Simulation summary

compound & space group & case & functional & metastable (+3/+2) CTL above the VBM [eV] & metastable (+2/+1) CTL above the VBM [eV] & metastable (+1/0) CTL above the VBM [eV] \\
\hline
β-Ga2O3 & C2/m & S on O's site next to S on O's site & r2SCAN & -0.27 & 1.47 & 1.02 \\